We ran hybrid DFT (HSE06) on Zr at an interstitial site in diamond cubic silicon (charge +2, spin 1, about C3v symmetry, nucleus: Si with 4 Si at 2.35 Å, 6.12 Å from the atom with the most spin, mean of 6 alike) (remark: the isotropic part lacks core polarization) and found that its isotropic ²⁹Si hyperfine coupling a is -3.82 MHz and its axial ²⁹Si hyperfine coupling b (A∥ = a + 2b) is -0.38 MHz.
When the C self-interstitial in 3C-silicon carbide (F-43m, No. 216) (3C polytype, charge 0, spin 1, about D2d symmetry, nucleus: Si with 4 C at 1.88 to 1.90 Å, 3.05 Å from the atom with the most spin, mean of 4 alike) is calculated with r²SCAN on HSE06 geometries (remark: the isotropic part lacks core polarization), the isotropic ²⁹Si hyperfine coupling a is -4.29 MHz and the axial ²⁹Si hyperfine coupling b (A∥ = a + 2b) is -0.40 MHz.